First-principles data

| Formula | Space group | Case | Method | Volume [Å³ per atom] |
|---|---|---|---|---|
| ordered KCl0.8I0.2 | R-3m | 2 GPa | vdW-DF-cx | 30.5 |